At the rev-vdW-DF2 level, atomic O adsorbed on Si-terminated C54-TiSi2(111) precovered with 13.2 Si per nm² (1.36 nm² cell) (remark: this method missed its lab check on clean surfaces; the search may have missed a lower arrangement of the layer) shows a formation energy (reference species: H$_{2}$O(g), H$_{2}$(g)) of -0.92 eV and a ΔΔE_ads vs. clean surface (positive = weaker binding) of 0.19 eV.
At the HSE06 level, a Ga vacancy near the interface of pseudomorphic Al0.5Ga0.5N on GaN(0001) (6.0 Å into the Al0.5Ga0.5N from interface 2, the N face, (000-1), of GaN against Al0.5Ga0.5N, at a site bonded to 4 N, Fermi level at the VBM of GaN, against α-Ga) (remark: one site in one model; a nearby site is lower; a lower state of another sort isn't counted; a hybrid's energy for a metal is a doubtful reference; not checked against measurements) shows an E$_{form}$(q = -3) of 12.53 eV.
At the r²SCAN+rVV10//rev-vdW-DF2 level, adsorbed COH on Al/Co-terminated CoAl(110) (remark: the same calculation in rev-vdW-DF2 missed its lab check; the slab's lower magnetic state isn't used) shows a formation energy (gas-phase references: CH$_{4}$, H$_{2}$O, H$_{2}$) of 1.05 eV.
According to RPBE//rev-vdW-DF2, adsorbed CH$_{2}$CNHCH$_{2}$ on Ru(0001) (remark: the same calculation in rev-vdW-DF2 missed its lab check) has a formation energy (gas-phase references: CH$_{4}$, NH$_{3}$, H$_{2}$) of 3.96 eV.
According to r²SCAN+rVV10//rev-vdW-DF2, Mo(CH$_{3}$C(CH$_{2}$)(CH$_{3}$)N)(ads) on Mo(110) (remark: the same calculation in rev-vdW-DF2 missed its lab check) has a ΔE$_{form}$ (ref. Mo(s), CH$_{4}$(g), NH$_{3}$(g), H$_{2}$(g)) of 2.70 eV.
According to DD-PBE0, O interstitial in amorphous In-Zn-O (In:Zn = 1:1) (at a site where it rests at charge 0 as a peroxide ion, with O bonded to Zn at 1.99 Å, Zn at 2.16 Å, In at 2.21 Å, and O bonded to Zn at 2.12 Å, Zn at 2.19 Å, In at 2.30 Å, Fermi level at the conduction band minimum, against ½O2) (remark: a learned potential made the glass; not checked against measurements, and a related check on crystals missed; one site in one model) has an E$_{form}$, charge state 0 of 0.92 eV and an E$_{form}$, charge state -2 of -0.76 eV.
According to r2SCAN, a single O$_{2}$ molecule in an interstitial position in amorphous 3:1 In-Ga oxide (void-adjacent site, q = 0 geometry: triplet O$_{2}$, no metal bond on one O, d(O–In) = 2.49 Å for the other, E$_{F}$ = E$_{CBM}$, referenced to gas-phase O$_{2}$) (remark: a learned potential made the glass; not checked against measurements, and a related check on crystals missed; without dispersion; one site in one model) has an E$_{form}$, charge state 0 of 0.70 eV and an E$_{form}$, charge state -2 of 0.85 eV.
At the r2SCAN level, interstitial O in amorphous Ga-Zn oxide (Ga:Zn = 1:1) (at a site where it rests at charge 0 as a peroxide ion, with O bonded to Ga at 1.91 Å, Zn at 2.00 Å, and O bonded to Ga at 1.89 Å, Zn at 2.32 Å, Fermi level at the conduction band minimum, against ½O2) (remark: a learned potential made the glass; not checked against measurements, and a related check on crystals missed; a single hole may be bound too weakly; one site in one model; a lower form of another sort isn't counted) shows an E$_{form}$, charge state -1 of -0.13 eV.
According to HSE06, a substitutional chlorine impurity (Cl_O) in amorphous InGaZnO$_{4}$ prepared by melt quenching at 270 K/ps (on a threefold O site with Ga (1.82, 1.84 Å) and In (2.31 Å) neighbors in the defect-free host, Fermi energy at the conduction band edge, with respect to ½Cl$_{2}$ and ½O$_{2}$) (remark: a learned potential made the glass; not checked against measurements; one site in one model; may include the glass's own relaxation; includes a lasting rearrangement of the glass) has an E$_{form}$, charge state -1 of 3.03 eV.
At the HSE06 (relaxed in HSE06) level, substitutional N on the O site in amorphous In-Zn-O (In:Zn = 2:1) (fourfold oxygen site, bonds before substitution 2.11, 2.14 and 2.16 Å to In and 2.39 Å to Zn, ε$_{F}$ at the CBM, ½N$_{2}$ and ½O$_{2}$ as references) (remark: a learned potential made the glass; not checked against measurements, and a related check on crystals missed; one site in one model) shows an E$_{form}$, charge state +1 of 5.07 eV, an E$_{form}$, charge state 0 of 4.84 eV and an E$_{form}$, charge state -1 of 4.93 eV.
At the RPBE//rev-vdW-DF2 level, TiF on the Al-terminated (110) surface of Al$_{3}$Ti (remark: the same calculation in rev-vdW-DF2 missed its lab check) shows a formation energy (reference species: Ti(s), HF(g), H$_{2}$(g)) of -1.61 eV.
At the HISS level, a single N$_{2}$ molecule in an interstitial position in amorphous 1:1 In-Ga oxide (void-adjacent site where it sits as molecular N$_{2}$ in charge state 0, neither N bonded to a metal, E$_{F}$ at the CBM, relative to N$_{2}$ gas) (remark: a learned potential made the glass; not checked against measurements; without dispersion; one site in one model) shows an E$_{form}$, charge state 0 of 0.86 eV.
According to rev-vdW-DF2, adsorbed WO$_{2}$(C$_{2}$H$_{5}$)Cl on W(110) (remark: this method missed its lab check; some starts fell apart, so it may be short-lived) has a ΔE$_{f}$ (vs. W(s), CH$_{4}$(g), HCl(g), H$_{2}$O(g), H$_{2}$(g)) of -2.65 eV.
According to HISS, interstitial H near the a-HfO$_{2}$/a-InGa$_{3}$Zn$_{2}$O$_{8}$ interface (within amorphous InGa$_{3}$Zn$_{2}$O$_{8}$, 0.2 Å off interface 1, attached to 1 O in charge state q = +1, to 1 Hf and 1 Zn in charge state q = -1, electron chemical potential at the VBM of a-InGa$_{3}$Zn$_{2}$O$_{8}$, H$_{2}$ molecules as reference) (remark: one site in one model; not checked against measurements) has an E$_{form}$(q = +1) of -4.29 eV, an E$_{form}$(q = 0) of 2.33 eV and an E$_{form}$(q = -1) of 5.12 eV.
At the RPBE//rev-vdW-DF2 level, EtCp adsorbed on Ir(211) (remark: the same calculation in rev-vdW-DF2 missed its lab check) shows a formation energy (reference species: CH$_{4}$(g), H$_{2}$(g)) of 6.50 eV.
According to HSE06 (relaxed in HSE06), F_O in amorphous In-Ga-Zn-O (In:Ga:Zn = 2:2:1) (averaged over sites, Fermi level at E$_{C}$, chemical potentials from ½F$_{2}$ and ½O$_{2}$) (remark: a learned potential made the glass; not checked against measurements; some sites trap no further electrons) has an E$_{form}$, charge state +1 of -0.93 eV.